First-principles data

| Formula | System | Theory | Remark | Result |
|---|---|---|---|---|
| bare β-Si3N4 (0001) surface | surface N atom (bonded to 3 Si, and to Al of the adsorbate; level with the adsorbate-free surface's top heavy atom) beside intact adsorbed AlMe3, surface coverage 0.67 nm⁻² | PBEsol ΔSCF on r2SCAN+rVV10 geometries | its lab check passed, but had no case like this; the surface is metastable, as it has a lower form; at best metastable, as a reacted form is lower | BE(N 1s) relative to E_vac of the surface prior to adsorption (single-line experimental calibration) 403.99 eV; N 1s relative binding energy (substrate line set to zero) 1.18 eV |
| amorphous SiO2 with 4.1 OH per nm² | N atom (in a molecule with no bond to the surface; bonded to 2 C and Si; accepting an H bond from O) of intact adsorbed SiMe3(NMe2), coverage 0.69 per nm² | PBEsol ΔSCF on r2SCAN+rVV10 geometries | its lab check passed, but had no case like this; one small patch, and a learned potential made the glass; the surface is metastable, as it has a lower form | BE(N 1s) relative to E_vac of the surface prior to adsorption (single-line experimental calibration) 404.62 eV |